Calculations on Hf in fcc Cu at the Σ = 11 symmetric tilt boundary, GB plane (113), rotation axis [1-10] (solute on the Cu site 1.2 Å away from the interface plane, boundary area of 0.85 nm² per solute atom) with r2SCAN meta-GGA (remark: this method missed its lab check) yield a segregation energy from a substitutional site in bulk Cu (negative if bound) of -0.20 eV.